{"formula": "orthorhombic ordered Hf0.5Zr0.5O2", "sg": "Pmmn", "xc": "GGA-PBEsol", "ΔHf [eV atom⁻¹]": -3.59}